When AlIn2GaAs4 in P-42m is calculated with DFT (r2SCAN), the volume is 25.5 Å^3/atom. We ran DFT-PBEsol on Ru2TaNbC3 in P-1 and found that its volume is 11.6 Å^3/atom. We ran hybrid DFT (HSE06) on GdRhSi(110) in Pnma (7.3-Å-thick slab) and found that its average DOS within approximately ±0.2 eV of the Fermi level is 0.444 states/eV per atom, its spin polarisation in the vicinity of the Fermi level is 9.98 % and its largest single-site spin moment (m_max) is 7.289 μ_B. We ran DFT (r2SCAN) on BaTiN2 in P4/nmm and found that its computed widest band gap in the vicinity of the Fermi level is 1.006 eV and its computed energy gap between occupied and unoccupied states is 1.006 eV. We ran DFT (r2SCAN) on CaCo2BP(100) in I4mm (3.6-Å-thick slab) and found that its computed energy gap is 0.00 eV. We ran Stillinger-Weber (force field) on Hg3S2Se in Cmc21 and found that its volume is 26.1 Å^3/atom. When Pt4NiAg(110) in P4/mmm (3.9-Å-thick slab) is calculated with hybrid DFT (HSE06), the net magnetic moment μ is 0.32 μB per atom. When Al5S8 in F-43m is calculated with hybrid DFT (HSE06), the average DOS within approximately ±0.4 eV of the Fermi level is 0.364 states/eV per atom.